Simulation summary

## Nb5Sr5O17 (Pnnm)
r2SCAN results
interband ε2 (3 eV): 0.01
interband ε2 (5 eV): 4.9

## TiGaAl (I41/amd)
r2SCAN results
interband ε2 (3 eV): 15
interband ε2 (5 eV): 17

## SnAuMg2 (P4/mmm)
r2SCAN results
interband ε2 (0.5 eV): 46
interband ε2 (0.75 eV): 34
interband ε2 (1 eV): 20
interband ε2 (1.25 eV): 19
interband ε2 (1.5 eV): 11
interband ε2 (2 eV): 8.1

## RuSc2Si2 (P4/mbm)
r2SCAN results
interband ε2 (3 eV): 12
interband ε2 (5 eV): 8.7

## Rh5Ba2Ge4 (Fmmm)
r2SCAN results
interband ε2 (3 eV): 9.7
interband ε2 (5 eV): 6.4

## Zn6Cu5Ni (Immm)
r2SCAN results
interband ε2 (3 eV): 9.6
interband ε2 (5 eV): 6.8

## Ti2NH (P3m1)
r2SCAN results
interband ε2 (0.5 eV): 43
interband ε2 (0.75 eV): 45
interband ε2 (1 eV): 39
interband ε2 (1.25 eV): 30
interband ε2 (1.5 eV): 25
interband ε2 (2 eV): 21

## Ir2NbTaLa (I-4m2)
r2SCAN results
interband ε2 (3 eV): 11
interband ε2 (5 eV): 13

## ZnPt5Mg2Si2 (P4/mbm)
r2SCAN results
interband ε2 (3 eV): 12
interband ε2 (5 eV): 6.3

## CoCr2B2 (Immm)
r2SCAN results
interband ε2 (0.5 eV): 68
interband ε2 (0.75 eV): 49
interband ε2 (1 eV): 52
interband ε2 (1.25 eV): 45
interband ε2 (1.5 eV): 46
interband ε2 (2 eV): 31

## Zn2Ir2B (Cmcm)
r2SCAN results
interband ε2 (3 eV): 13
interband ε2 (5 eV): 11

## PtRu5Sc6 (Immm)
r2SCAN results
interband ε2 (3 eV): 12
interband ε2 (5 eV): 13

## GaCuPt3 (C2/c)
r2SCAN results
interband ε2 (0.5 eV): 98
interband ε2 (0.75 eV): 45
interband ε2 (1 eV): 31
interband ε2 (1.25 eV): 25
interband ε2 (1.5 eV): 23
interband ε2 (2 eV): 16

## Ga5Rh6 (Immm)
r2SCAN results
interband ε2 (0.5 eV): 24
interband ε2 (0.75 eV): 20
interband ε2 (1 eV): 18
interband ε2 (1.25 eV): 15
interband ε2 (1.5 eV): 16
interband ε2 (2 eV): 16

## InPdBaGe2 (I4mm)
r2SCAN results
interband ε2 (0.5 eV): 127
interband ε2 (0.75 eV): 91
interband ε2 (1 eV): 32
interband ε2 (1.25 eV): 19
interband ε2 (1.5 eV): 12
interband ε2 (2 eV): 12

## Fe5CaAs3 (P2_1/m)
r2SCAN results
interband ε2 (3 eV): 10
interband ε2 (5 eV): 8.1